Simulation summary

1. Ga4Al3As7 (space group C2, no. 5), neutral Al monovacancy (V_{Al}) (site 2 of 2), calculated in a cell of 56 atoms: LDA computed largest gap near E_F 0.829 eV, computed E_gap (HOMO-LUMO) 0.000 eV
2. K2Ag2TiSe4 (space group C222, no. 21), neutral Ti-on-Ag antisite (Ti_{Ag}) (site 2 of 2), 36-atom simulation cell, with respect to the elemental phases: SevenNet-l3i5 (machine-learned potential) formation energy E_f -1.2 eV
3. CoPd7 (space group Fm-3m, no. 225), neutral Pd monovacancy (V_{Pd}) (next to 12 Pd), calculated in a cell of 32 atoms: r²SCAN maximum site-projected spin moment 2.419 μ_B
4. Sb2SSe2 (space group R3m), As substituting for S, 1 in 7: r2SCAN+D3(BJ)-ATM+SOC (remark: doubtful: it includes the strain energy of another functional's geometry) energy of substitution 1.0 eV
5. Mg5Rh4Pt (space group P4/mmm): r²SCAN length of lattice vector a 3.095 Å, c-axis length 15.51 Å
6. PdPS (space group P213), (001) surface, 11.6 Å film: PBEsol γ_surf 0.5 J m⁻²
7. Nb14WFe (space group P4/mmm, no. 123), neutral Nb monovacancy (V_{Nb}) (site 4 of 5), 32-atom simulation cell, with respect to the elemental phases: LDA (remark: doubtful: it includes the strain energy of another functional's geometry) formation energy E_f 3.7 eV
8. In6AlGa3P2As8 (space group C2, no. 5): r²SCAN volume 26 Å³ per atom